| compound | symmetry | system | method | remark | result |
|---|---|---|---|---|---|
| amorphous ZrSiO4 | - | reaction Si-O + NH3 → Si-NH2 + H-O of one molecule with one Si-O bond, at one 1.64 Å bond picked as typical, with the attacked Si bonded to 4 O, and the leaving O to 1 Si and 2 Zr at angles of 113° and 132° to the bond | rev-vdW-DF2 on r2SCAN+rVV10 geometries | not checked against measurements; a learned potential made the glass; other bonds change too; the search is unsure in glasses with a metal | reactant complex energy with respect to the isolated molecule and the empty glass -1.06 eV |
| an intermediate of the gas-phase ligand exchange Ti(N(CH3)2)4 + SiH2I2 → Ti(N(CH3)2)3I + SiH2IN(CH3)2 | - | singlet, with both the old and the new bonds | PW6B95-D3(BJ)//ωB97X-D3(BJ) | not checked against measurements | relative enthalpy at 298 K (vs. separated reactants) -33.6 kJ/mol |
| germanium-I | - | pair made of substitutional C and substitutional S (C_Ge–S_Ge), experimental lattice constants, q = 0, C_3v point group | RPBE | - | average distance between the defect C and its 3 neighbouring Ge atoms in a supercell of 64 lattice sites sampled at a single k-point 1.949 Å; average distance between the defect S and its 3 neighbouring Ge atoms in a supercell of 64 lattice sites sampled at a single k-point 2.413 Å |
| gaseous BF3(OMe2) | - | name: (dimethyl ether)trifluoroboron | binary-encounter-Bethe (BEB) theory on G0W0 levels//ωB97X-D3(BJ) | not checked against measurements | total ionisation cross section σ_ion for 15 eV electrons 0.207 Å²; total ionisation cross section σ_ion for 20 eV electrons 2.07 Å²; total ionisation cross section σ_ion for 30 eV electrons 6.00 Å²; total ionisation cross section σ_ion for 50 eV electrons 10.1 Å²; total ionisation cross section σ_ion for 70 eV electrons 11.6 Å²; total ionisation cross section σ_ion for 100 eV electrons 12.1 Å² |
| the gas-phase protolysis Ru(CH3)Cp(CO)2 + HBr → RuCpBr(CO)2 + CH4 | - | - | transition-state theory with Eckart tunneling on PW6B95-D3(BJ)//ωB97X-D3(BJ) | the same calculation in ωB97M-V missed its lab check on rates | base-10 logarithm of the limiting high-pressure rate constant k_∞ in cm³ molecule⁻¹ s⁻¹ at 100 °C -22.9; base-10 logarithm of the limiting high-pressure rate constant k_∞ in cm³ molecule⁻¹ s⁻¹ at 200 °C -20.9; base-10 logarithm of the limiting high-pressure rate constant k_∞ in cm³ molecule⁻¹ s⁻¹ at 300 °C -19.6; base-10 logarithm of the limiting high-pressure rate constant k_∞ in cm³ molecule⁻¹ s⁻¹ at 400 °C -18.6 |
| baddeleyite (zirconium oxide) | - | pair made of Cl incorporated on the O sublattice and Sr incorporated on the Zr sublattice (Cl_O–Sr_Zr), C1-symmetric defect at the 3-fold O site, q = +3 | PBEsol at r2SCAN's lattice | - | average distance between the defect Cl and its 2 neighbouring O atoms in a supercell of 72 lattice sites sampled at a single k-point 1.731 Å |
| Ir(111) covered by a quarter monolayer of fcc-hollow O in a (2×2) structure | - | band of the symmetric Ir-O stretch of OH bonded to two Ir (one mode per cell) at the reacting site after the step Ru(EtCp)2 → C14H17Ru* + H* (Ru(EtCp)2 dissociates at a C-H bond of an ethyl's CH3), cell area 1.0 nm² | r2SCAN+rVV10 | not checked against measurements; the product may have lower forms | out-of-plane IR intensity per cell 1.6 km/mol |
| H at a subsurface interstitial site of Al-terminated NiAl(100) | - | least strongly bound atom of the H adlayer (10.6 nm⁻², 7 per cell), lowest-energy site at a depth of up to 2.15 Å, other adatoms remaining on the surface | BEEF-vdW on rescaled rev-vdW-DF2 geometries | the same calculation in rev-vdW-DF2 missed its lab check on pure metals | energy relative to adsorbed H 0.68 eV |
| zinc-blende GaAs | F-43m | Ga on As's site next to S on As's site, charge 0, spin 1/2, about C1 symmetry, nucleus: Ga with 1 Ga at 2.37 Å and 3 As at 2.46 to 2.47 Å, 2.37 Å from the atom with the most spin | DFT-HSE06 | sensitive to the k-mesh | ∫(ρ↑ − ρ↓) dV over the atom's Voronoi cell 0.002 electrons; N_s↑ − N_s↓ in the atom's PAW sphere -0.004 electrons; spin-up minus spin-down p occupation in the atom's PAW sphere -0.004 electrons; d-orbital spin population in the atom's PAW sphere 0.005 electrons |
| N₂H₄ adsorbed on Mo(321) already carrying 3.6 N(CH₃)₂ adsorbates per square nanometre | - | surface cell area 1.11 nm² | rev-vdW-DF2 | - | net Bader charge of the adsorbate -0.03 e; change in surface work function after adsorption -0.36 eV; highest-frequency harmonic mode of the adsorbate 3361 cm-1 |
| alpha-Al2O3 | R-3c | Ir on Al's site, charge +3, spin 3/2, about C3 symmetry, nucleus: Al with 6 O at 1.78 to 2.15 Å, 2.79 Å from the atom with the most spin | DFT-HSE06 | the isotropic part lacks core polarization | smallest-magnitude principal component of A(²⁷Al) -0.11 MHz; aluminum-27 A-tensor principal value ranked second by magnitude -2.21 MHz; aluminum-27 A-tensor principal value with the largest magnitude -2.21 MHz |
| platinum | Fm3̄m, cubic | loosely packed step along the [112̄] direction on the (111) facet, vicinal model: unreconstructed (465), single-height steps, terrace width = 13.8 Å | DFT-PBEsol | the same calculation in r2SCAN+rVV10 missed its lab check | formation energy per step-edge period 707 meV; E_step per unit length 147.5 meV/Å |